Computed values

indium vacancy near the Al<sub>2</sub>O<sub>3</sub>/In<sub>0.5</sub>Ga<sub>0.5</sub>As(110) interface, 2.6 Å into the In0.5Ga0.5As from interface 2, the lower (110) face of In0.5Ga0.5As against Al2O3, at a site bonded to 4 As by HISS (remark: one site in one model; one charge is only metastable; the defect moves or rebonds away from this site; the same calculation in HSE06 missed its lab check) => transition level above valence band of In0.5Ga0.5As (+2/+1) -0.28 eV
diamond (carbon), Li<sub>C</sub> center, charge 0, spin 3/2, about C3v symmetry by DD-PBE0 on HSE06 geometries (remark: such values missed their lab check; not corrected for spin contamination) => zero-field splitting D (spin-spin part only) -357 MHz, size of the zero-field splitting E (spin-spin part only) 0.00 MHz
Y–O bond cleavage in Y(OH)F(H<sub>2</sub>O)-OY(OH)<sub>2</sub>(H<sub>2</sub>O) (a cluster model of Y<sub>2</sub>O<sub>3</sub>) by HF together with H<sub>3</sub>O⁺ in aqueous solution, 3 further explicit waters, etchant at 1 mol/L, its parts already together, a path on which the metal first binds the new group by ωB97M-V/SMD//B3LYP-D4 (remark: this method missed its lab check; the change with temperature is unreliable; the metal has fewer neighbors than in many solids, so may react far more easily than its film; the metal may hold too few waters; ωB97M-V's barriers on metals are below measured ones; forms with a further bridge, which can be much lower, were left out) => Gibbs energy barrier at 80 °C (largest rise from the reactants or any minimum reached first) 47.4 kJ/mol, log10 of the Eyring rate per bond in s⁻¹ (80 °C, 1 mol/L of preassociated etchant) 5.8
bare Al(111), ordered monolayer of the alkyne C12H5F17 (R-C≡CH → RCC* + ½ H2, R = 1H,1H,2H,2H-perfluorodecyl), 3.63 molecules per nm², 1 per cell by optB88-vdW on rev-vdW-DF2 geometries (remark: not checked against measurements; noisy by about 0.05 eV) => work function of the uncoated surface 4.23 eV
gaseous SnEt2, name: diethyltin by binary-encounter-Bethe (BEB) theory on G0W0 levels//ωB97X-D3(BJ) (remark: not checked against measurements) => total electron-impact ionization cross section at 8 eV 0.0408 Å², total electron-impact ionization cross section at 10 eV 0.853 Å², total electron-impact ionization cross section at 12 eV 1.81 Å², total electron-impact ionization cross section at 15 eV 3.92 Å², total electron-impact ionization cross section at 20 eV 8.11 Å², total electron-impact ionization cross section at 30 eV 13.5 Å²
Pd monomer on bare InAs(110) by r²SCAN+rVV10 (remark: this method missed its lab check on barriers; the adatom is metastable, as it's lower once it enters or rearranges the surface; it may sink or react before it hops; it lies within the top layers, so is no ordinary adatom) => hopping diffusion barrier in the easiest direction 0.197 eV, hopping diffusion barrier in the second easiest direction 1.097 eV
amorphous Ga-Zn oxide (Ga:Zn = 1:1), O atom (bonded to 3 Ga and 1 Zn; to 2 Ga and 1 Zn without the defect; 3.86 Å from the defect) at interstitial H (charge +1; as a hydroxyl; nearest metals Ga at 2.4 Å, Ga at 2.4 Å, Zn at 2.5 Å, Zn at 2.6 Å and Zn at 2.9 Å) by LAK on r²SCAN geometries (remark: such values missed their lab check; a learned potential made the glass) => quadrupole coupling C_Q of ¹⁷O 3.10 MHz
a-Ga<sub>2</sub>O<sub>3</sub>, O atom (bonded to 3 Ga; 2.44 Å from the defect) at an O vacancy holding one H (charge -1; as H on metal; the missing O was bonded to 3 Ga; nearest metals Ga at 1.9 Å, Ga at 2.0 Å, Ga at 2.2 Å, Ga at 3.0 Å and Ga at 3.2 Å) by HSE06 on r²SCAN geometries (remark: such values missed their lab check; a learned potential made the glass; metals trap two of the electrons) => quadrupole coupling C_Q of ¹⁷O 4.57 MHz